{"compound": "AgGaSTe", "space_group": "Ima2", "system": "at 4.5 GPa", "method": "TASK", "reciprocal of the direction-averaged inverse hole effective mass [mₑ]": 0.655}